Calculated properties

[vdW-DF-cx] Sc6Zn6SnPb2 [C2/m, No. 12]: D(E) averaged from about 0.4 eV below to about 0.4 eV above EF = 0.740 states/eV per atom
[r²SCAN] Mg2Ge2P3As [Amm2, No. 38], P1-ordered, unlike-pair fraction 50%: D(E) averaged from about 0.4 eV below to about 0.4 eV above EF = 0.171 states/eV per atom, energy difference ΔE with respect to the C2 ordered configuration = 125.1 meV per atom
[LDA] ScIn2S4 [Imma, No. 74], under +3% shear between [100] and [001]: D(E) averaged from about 0.4 eV below to about 0.4 eV above EF = 0.400 states/eV per atom
[r2SCAN+rVV10] ZrVPt2Se8 [P2/m, No. 10]: D(E) averaged from about 0.4 eV below to about 0.4 eV above EF = 0.335 states/eV per atom, spin polarization P close to the Fermi level = 39.67 %, highest spin magnetic moment among all atomic sites = 1.530 μB
[r²SCAN] InGa6N4As3 [R3m], +0.5% biaxial strain in the (0001) plane: D(E) averaged from about 0.4 eV below to about 0.4 eV above EF = 0.088 states/eV per atom, E(ε) − E(0) = 0.528 meV per atom, mean in-plane normal stress in the tension-positive convention = 1.062 GPa
[r²SCAN] Pd8Sn3 [C2/m], +4.5% uniaxial strain along [100], other dimensions held (remark: doubtful: the average over energy may be far from the value at the Fermi level itself, and can even change the other way): D(E) averaged from about 0.4 eV below to about 0.4 eV above EF = 0.431 states/eV per atom
[r²SCAN] Pd8Se7S [P1], at 1.5 GPa (remark: doubtful: the average over energy may be far from the value at the Fermi level itself, and can even change the other way): D(E) averaged from about 0.4 eV below to about 0.4 eV above EF = 0.336 states/eV per atom
[r²SCAN] Pt8Cu3AgGa4 [Immm, No. 71]: D(E) averaged from about 0.4 eV below to about 0.4 eV above EF = 0.249 states/eV per atom